Computed values

At the GLLB-SC level, GeSi$_{5}$ (P$\bar{3}$m1, no. 164) (uniaxially strained by -2% along [0001]) shows a hole mass (harmonic mean over directions) of 0.210 m_e.
At the SCAN+rVV10 level, CTe$_{2}$ (Pa$\bar{3}$, no. 205) shows a hole mass (harmonic mean over directions) of 0.636 m_e.
According to rVV10, C$_{2}$H$_{2}$BClF$_{3}$N (P$\bar{1}$, no. 2) (at 1.5 gigapascals) (remark: doubtful: two programs disagree under rVV10) has a hole mass (harmonic mean over directions) of 3.928 m_e.
At the DFT (PBEsol) level, Ag$_{4}$Zn$_{2}$TiGeSe$_{8}$ (C2, no. 5) (remark: doubtful) shows a hole mass (harmonic mean over directions) of 0.947 m_e.
At the DFT (PBEsol) level, Ba$_{2}$AgSbO$_{6}$ (I4/m, no. 87) (uniaxially strained by -2.4% along [001]) (remark: doubtful: two programs disagree under PBEsol) shows a hole mass (harmonic mean over directions) of 1.316 m_e.
At the DFT (PBEsol) level, Rb$_{2}$AgTlF$_{6}$ (C2/m, no. 12) (+2% axial strain along [100] at fixed cross-section) (remark: doubtful) shows a hole mass (harmonic mean over directions) of 1.618 m_e.
At the DFT-LDA level, C6H12N2S4 (P-1) (at 1 GPa) (remark: doubtful) shows a hole mass (harmonic mean over directions) of 1.881 m_e.
According to DFT (PBEsol), half-Heusler TiNiGe (+2.4% axial strain along [111] at fixed cross-section) has a hole mass (harmonic mean over directions) of 0.868 m_e, an energy relative to the unstrained cell of 7.080 meV/atom and a uniaxial stress, positive in tension of 6.555 GPa.
According to DFT (PBEsol), Ti2GeSiO8 (I-4) (on the lattice of Zr2GeSiO8) (remark: doubtful) has a hole mass (harmonic mean over directions) of 1.771 m_e.
At the DFT-LDA level, NaCrSe$_{2}$ (P$\bar{3}$m1, no. 164) shows a hole mass (harmonic mean over directions) of 2.340 m_e, a shear modulus (Hill average) of 33.45 GPa, a Young's modulus (Hill average) of 84.34 GPa, an elastic constant C11 of 115.2 GPa, an elastic constant C12 of 39.10 GPa and an elastic constant C13 of 33.51 GPa.
According to DFT (PBEsol), MgInF$_{5}$ (C2/c, no. 15) (remark: doubtful) has a hole mass (harmonic mean over directions) of 3.739 m_e.
According to DFT-LDA, cubic perovskite RbCaH$_{3}$ ((001) in-plane biaxial strain of +2.4%, no out-of-plane cell relaxation) (remark: doubtful) has a hole mass (harmonic mean over directions) of 1.612 m_e.
According to DFT (PBEsol), Hg2Mg5S4Se3 (R3m) has a hole mass (harmonic mean over directions) of 0.232 m_e.
At the r2SCAN meta-GGA level, 21R-SiC (R3m, no. 160) (under +2.25% shear between [1$\bar{1}$00] and [11$\bar{2}$0]) shows a hole mass (harmonic mean over directions) of 0.651 m_e, an energy relative to the unstrained cell of 3.384 meV/atom and a shear stress of 4.666 GPa. Experimentally, SiC (6H, P63mc) has a hole mass of 1 m_e (p-type, Hall measurements).
At the r2SCAN+D3(BJ) level, C18H12Br4 (P-1) (+2.4% biaxial strain in the (001) plane) (remark: doubtful) shows a hole mass (harmonic mean over directions) of 0.638 m_e.
According to HSEsol, NaZnAsO$_{4}$ (I$\bar{4}$, no. 82) (remark: doubtful) has a hole mass (harmonic mean over directions) of 3.074 m_e.